First-principles data

tetraindium triselenide in No. 58, temperature: 600, carriers: electrons, doping: 19 / AMSET, without screening, in r2SCAN with spin-orbit coupling / electron mobility at 600 K (AMSET): 102 cm2/V·s / AMSET thermopower at n = 10¹⁹ cm⁻³ and T = 600 K: -198 uV/K / maximum n-type power factor at 600 K (AMSET): 8.5 μW/(cm K²)
Cu2TiTe3 in C2/m / PBEsol / mass density: 6.90 g/cc / energy relative to the most stable decomposition products: -32 meV atom⁻¹ / density of states at the Fermi level: 0.12 per eV per atom
LuZn3N3 in P63/mmc / derived from AMSET without the carriers' screening of phonons (r2SCAN's bands fitted to HSE06's, with spin-orbit coupling), and from the phonons' Boltzmann equation (r2SCAN) / dimensionless figure of merit at 600 K, optimized over hole concentration, with the phonon thermal conductivity scaled from 300 K: 0.1157
ordered As2Te1.5S1.5 in No. 26 / r2SCAN with independent particles and HSE06's gap, at long wavelengths / long-wavelength birefringence in the independent-particle approximation: 2.470 / n(0) (IPA): 5.45
Ti3ON3 in No. 217 / r2SCAN with the coupling to phonons / Sommerfeld coefficient γ (r2SCAN, SOC-corrected where applicable): 5.13 mJ/(mol K²)
HfOs2 in No. 141 / r2SCAN+rVV10 / enthalpy of formation: -0.16 eV/atom
La2ReO5 in I4/m / HSE06, of the electrons alone, at long wavelengths / optical anisotropy Δn: 0.059 / refractive index n: 2.130
Zr5Bi in No. 65 / r2SCAN / magnetic moment: 0.06 μ_B/atom
Ca2CuCoN2 in Pmmm / r2SCAN / cell volume per atom: 15.0 Å³ per atom
AlGe in No. 2 / r2SCAN / bulk modulus: 63 GPa
magnesium zirconium trioxide in No. 148 / r2SCAN / mass density: 4.68 g/cc / energy relative to the most stable decomposition products: 70 meV atom⁻¹ / cohesive energy: 6.55 eV/atom
ZrP2Se6 in R3 / r2SCAN+rVV10 / cell volume per atom: 27.1 Å³ per atom
Zn3Sn2O7 in No. 36 / AMSET without the carriers' screening of phonons (r2SCAN's bands fitted to HSE06's, with spin-orbit coupling) / μ_h (AMSET, 900 K): 0.0 cm2/V·s / peak thermoelectric power factor (PF) for holes calculated with AMSET at 900 K: 1.0 μW/(cm K²) / Seebeck coefficient calculated with AMSET at 900 K and a hole concentration of 10¹⁹ cm⁻³: 613 uV/K / dimensionless figure of merit at 900 K, optimized over hole concentration, for an assumed phonon thermal conductivity: 0.09 / hole mobility μ_h at 900 K along the second-highest-mobility axis (AMSET): 0.0 cm2/V·s / polar optical phonon scattering rate of holes in the pure crystal at 900 K: 1697.9 per ps
barium gallate in No. 173 / r2SCAN / enthalpy of formation: -2.44 eV/atom
CaMg5Sb4 in P-3m1 / strained cells' levels (r2SCAN, without spin-orbit coupling) / valence-band deformation potential: 3.6 eV
stannic sulfide in No. 137 / r2SCAN+rVV10 / mass density: 3.92 g/cc / energy relative to the most stable decomposition products: 107 meV atom⁻¹ / cohesive energy: 3.62 eV/atom; vs observed: SnS2 (P-3m1): cohesive energy = 3.49 eV per atom (heats of formation); SnS2 (hexagonal, P-3m1): density = 4.5 g/cm³